Simulation summary

Compound & Space group & Theory & Result \\
\hline
Cu2GaAlS4 & I-4 & r2SCAN with spin–orbit coupling & SOC-induced valence-band spin splitting 0.00 meV; conduction-band spin splitting Δ_c 0.00 meV \\
Ca2As2O7 & P-1 & r2SCAN with spin–orbit coupling & SOC-induced valence-band spin splitting 0.00 meV; k-linear spin-splitting coefficient of the valence band 0.00 eV Å; conduction-band spin splitting Δ_c 0.00 meV; spin-splitting strength α in the conduction band 0.00 eV Å \\
CH8N3O4PS & C2/c, No. 15 & r2SCAN with spin–orbit coupling & SOC-induced valence-band spin splitting 0.00 meV; k-linear spin-splitting coefficient of the valence band 0.00 eV Å; conduction-band spin splitting Δ_c 0.00 meV; spin-splitting strength α in the conduction band 0.00 eV Å \\
VAg2CsO4 & I-42m, No. 121 & r2SCAN with spin–orbit coupling & SOC-induced valence-band spin splitting 0.00 meV; conduction-band spin splitting Δ_c 0.00 meV \\
C12H18MoN4O4 & Cc, No. 9 & r2SCAN with spin–orbit coupling & SOC-induced valence-band spin splitting 0.00 meV; conduction-band spin splitting Δ_c 5 meV \\
K3TaTe2S2 & Fmm2 & r2SCAN with spin–orbit coupling & SOC-induced valence-band spin splitting 6 meV; k-linear spin-splitting coefficient of the valence band 0.06 eV Å; conduction-band spin splitting Δ_c 3 meV; spin-splitting strength α in the conduction band 0.23 eV Å \\
Bi3Te2Cl10 & P-1, No. 2 & r2SCAN with spin–orbit coupling & SOC-induced valence-band spin splitting 0.00 meV; k-linear spin-splitting coefficient of the valence band 0.00 eV Å; conduction-band spin splitting Δ_c 0.00 meV; spin-splitting strength α in the conduction band 0.00 eV Å \\
K2SiO2(OH)2·5H2O & P2_1, No. 4 & r2SCAN with spin–orbit coupling & SOC-induced valence-band spin splitting 0.00 meV; conduction-band spin splitting Δ_c 0.00 meV \\